Calculated properties

- Hf3Nb6Al5Hg [No. 26], large pair separation: optB88-vdW density of states within about 0.4 eV of the Fermi level 0.755 states/eV per atom
- ZrMo2Se6 [No. 163]: rev-vdW-DF2 density of states within about 0.4 eV of the Fermi level 0.540 states/eV per atom
- ScMnRh2 [Fm-3m], Co substituting for Rh, 1 in 16: HSEsol density of states within about 0.4 eV of the Fermi level 0.326 states/eV per atom, spin polarisation near the Fermi level -15.43 %, net spin moment of the cell 39.05 μB, largest spin moment on one atom 4.288 μB
- ZrWTi3C5 [No. 160], Nb_{Zr} defect, 1 in every 4 substituted: SOGGA density of states within about 0.4 eV of the Fermi level 0.288 states/eV per atom
- Nb3WV2C6 [No. 6], v_{C}⁰ defect (site 5 of 6), simulation box of 24 atoms: r²SCAN density of states within about 0.4 eV of the Fermi level 0.394 states/eV per atom
- CaAuBi [No. 36], Mg_{Au} defect, 1 in every 8 substituted: HSE density of states within about 0.4 eV of the Fermi level 0.225 states/eV per atom
- LaGa2 [No. 65], with -2.4% equibiaxial strain applied parallel to (11-20): optB88-vdW density of states within about 0.4 eV of the Fermi level 0.601 states/eV per atom
- Ti5Sn3 [No. 193], Cd_{Sn} defect, 1 in every 12 substituted: DFT-LDA density of states within about 0.4 eV of the Fermi level 0.985 states/eV per atom